DFT results

PBEsol on rescaled r²SCAN geometries predicts that a freestanding 0.76 nm (10-10) film of hexagonal TaN (P-6m2) (Ta-terminated upper face, dissimilar lower face, 6 atomic layers) has a density of states at the Fermi level of 0.323 states/(eV atom).
LDA on PBEsol geometries predicts that H atoms randomly occupying interstitial sites in cubic IrAl (Pm-3m) (c = 11.8/100 per lattice site) (remark: a cell changed shape, which a film might not allow; not fully relaxed) has a density of states at the Fermi level of 0.24 states/(eV atom).
PBEsol on rescaled r²SCAN geometries gives a free-standing 0.78 nm thick (001) film of MoSi2 (I4/mmm) (6 atomic layers, both faces Si-terminated and cut 1.29 Å above the next Mo layer, with 9.7 Cl atoms/nm² adsorbed in an ordered layer on the top face) a density of states at the Fermi level (per atom of the conductor) of 0.705 states/(eV atom).
LDA on PBEsol geometries gives chemical (antisite) disorder in tetragonal Al3V (I4/mmm) (D0_22 phase, LRO parameter η = 0.75, 1 = fully ordered, 0 = fully disordered) (remark: run without spin, though such a defect may be magnetic) a density of states at the Fermi level of 0.49 states/(eV atom) and an energy above the perfect crystal of 0.115 eV/atom.
PBEsol on rescaled r²SCAN geometries predicts that a freestanding 4.93 nm (0001) film of hexagonal MoP (P-6m2) (31-layer slab, Mo-terminated on both sides) has a density of states at the Fermi level of 0.465 states/(eV atom).
RPBE on rescaled r²SCAN geometries gives an isolated [10-10] nanowire with a diameter of 0.97 nm, made of hexagonal WC (P-6m2) (36 atoms per unit cell, composition W18C18) (remark: a slightly lower magnetic state may exist) a density of states at the Fermi level of 0.527 states/(eV atom).
LDA on PBEsol geometries gives randomly distributed Cl_C substitutional defects in cubic TaC (Fm-3m) (defect-to-lattice-site ratio 2.9:100, corresponding to 6% of the carbon positions) a density of states at the Fermi level of 0.34 states/(eV atom).
LDA on PBEsol geometries gives randomly placed Si atoms on Ti sites in TiN (Fm-3m) (12.0 per 100 lattice sites, or 24% of the Ti sites) a density of states at the Fermi level of 0.37 states/(eV atom).
r2SCAN meta-GGA gives a free-standing 0.43 nm diameter [111] nanowire of RuSi (Pm-3m) (6 atoms per repeat, as Ru3Si3) (remark: magnetic here, unlike the bulk, perhaps spuriously) a density of states at the Fermi level of 0.568 states/(eV atom).
LDA on PBEsol geometries predicts that H atoms randomly occupying interstitial sites in tetragonal WSi2 (I4/mmm) (c = 3.2/100 per lattice site) has a density of states at the Fermi level of 0.14 states/(eV atom).
RPBE on rescaled r²SCAN geometries gives a free-standing 0.93 nm diameter [110] nanowire of NbP (I41md) (20 atoms per repeat, as Nb10P10) (remark: partly reconstructed from the ideal cut; functionals differ widely on its moments) a density of states at the Fermi level of 0.859 states/(eV atom).
PBEsol on rescaled r²SCAN geometries predicts that an isolated [100] nanowire with a diameter of 1.47 nm, made of cubic RuAl (Pm-3m) (38 atoms per unit cell, composition Al19Ru19) (remark: functionals differ widely on its moments) has a density of states at the Fermi level of 1.01 states/(eV atom).